DFT results

When Ga2InSe2Te [No. 156] (0.5 GPa) is calculated with HSE06+D3, the cell volume per atom is 27.9 Å³ per atom.
When Ca8Bi3PO2 [Amm2] is calculated with SG4, the hole conductivity effective mass (directional harmonic mean) is 0.218 m_0.
We ran DFT-LDA on C12H12Br12 [No. 2] (remark: doubtful) and found that its hole conductivity effective mass (directional harmonic mean) is 2.479 m_0.
When the Ta-V-Rh compound TaV5Rh2 [No. 115] ((001)-plane biaxial strain: +2%, cell clamped out of plane) is calculated with HSE (remark: doubtful: the average over energy may be far from the value at the Fermi level itself, and can even change the other way), the DOS near EF (about ±0.2 eV) is 0.309 states/eV per atom.
We ran AM05 on tantalum ruthenium phosphide (TaRuP) [No. 62] and found that its DOS near EF (about ±0.4 eV) is 0.356 states/eV per atom.
When the Ta-Nb-Cr-Mo compound TaNbCr2Mo2 [No. 44] is calculated with PET-OMat-S (machine-learned potential), the cell volume per atom is 15.6 Å³ per atom.
When scandium zirconium niobium carbide (ScZr2NbC4) [No. 65] is calculated with r²SCAN, the DOS near EF (about ±0.4 eV) is 0.146 states/eV per atom and the E − E(P2/m ordering) is -9.323 meV/atom.
When the Ni-Ag compound NiAg3 [No. 139] is calculated with revTPSS, the mean Fermi speed is 5.368 10⁵ m/s.
When NbS2Se2V [No. 164] is calculated with DFT-LDA (remark: doubtful), the E_form is -0.97 eV atom⁻¹.
We ran r²SCAN on cesium tantalum selenide (Cs3TaSe4) [No. 121] and found that its E_form is -1.27 eV atom⁻¹.
We ran GGA-PBEsol on Fe7Ni [Cmmm] (+2.4% biaxial strain in the (001) plane) and found that its longest Ni bond length in the first coordination shell is 2.471 Å and its relative change in the (001) interplanar spacing is -1.869 %.
We ran EAM (force field) on purple plague (Al2Au) [No. 225] (+2% strain along [110], no Poisson relaxation) and found that its total energy per atom referenced to zero strain is 0.674 meV/atom and its tension-positive uniaxial stress is 0.591 GPa.